Simulation summary

- InP, vacancy–hydrogen complex (v_In–H_i), charge -1, spin 1/2, about Cs symmetry, nucleus: P with 3 In at 2.51 to 2.53 Å, 4.04 Å from the atom with the most spin, mean of 2 alike: HSE06 hybrid DFT (remark: the isotropic part lacks core polarization) isotropic ³¹P hyperfine coupling constant 56.9 MHz, ³¹P anisotropic hyperfine coupling constant b (A∥ = a + 2b) 6.45 MHz
- GaP, zirconium-for-gallium substitution (ZrGa), charge -1, spin 1, about Td symmetry, nucleus: P with 4 Ga at 2.35 to 2.36 Å, 5.98 Å from the atom with the most spin, mean of 12 alike: PBEsol on HSE06 geometries (remark: a mean over unlike nuclei or directions; the isotropic part lacks core polarization; in a test radical the isotropic part was over 25% off the all-electron value) isotropic ³¹P hyperfine coupling constant 7.35 MHz, ³¹P anisotropic hyperfine coupling constant b (A∥ = a + 2b) 0.75 MHz
- HfSiO4 [I41/amd], P on Si's site next to P on Si's site, charge -1, spin 1/2, about C1 symmetry, nucleus: P with 4 O at 1.68 to 1.74 Å and 1 P at 2.23 Å, part of the defect and with the most spin: HSE06 hybrid DFT (remark: this charge is never the stable one; the isotropic part lacks core polarization) isotropic ³¹P hyperfine coupling constant 2817 MHz, ³¹P anisotropic hyperfine coupling constant b (A∥ = a + 2b) 127 MHz
- zircon-type ZrSiO4, aluminum–phosphorus complex (AlSi–PSi), charge +1, spin 1/2, about Cs symmetry, nucleus: P with 4 O at 1.54 Å, part of the defect, 5.24 Å from the atom with the most spin: PBEsol on HSE06 geometries (remark: the isotropic part lacks core polarization; in a test radical the isotropic part was over 25% off the all-electron value) isotropic ³¹P hyperfine coupling constant -0.91 MHz, ³¹P anisotropic hyperfine coupling constant b (A∥ = a + 2b) 0.16 MHz
- GaN, iron–phosphorus complex (FeGa–PN), charge +1, spin 2, about C3v symmetry, nucleus: P with 1 Fe at 2.22 Å and 3 Ga at 2.26 Å, part of the defect, 2.22 Å from the atom with the most spin: DD-PBE0 on HSE06 geometries (remark: may be spin-contaminated; the isotropic part lacks core polarization) isotropic ³¹P hyperfine coupling constant 0.95 MHz, ³¹P anisotropic hyperfine coupling constant b (A∥ = a + 2b) -22.6 MHz
- Si2N2O [Cmc2_1], boron–phosphorus complex (BSi–PSi), charge +1, spin 1/2, about C1 symmetry, nucleus: P with 1 O at 1.56 Å and 3 N at 1.63 to 1.66 Å, part of the defect, 4.17 Å from the atom with the most spin: HSE06 hybrid DFT (remark: not fully relaxed; the isotropic part lacks core polarization) isotropic ³¹P hyperfine coupling constant 4.22 MHz, ³¹P anisotropic hyperfine coupling constant b (A∥ = a + 2b) 0.82 MHz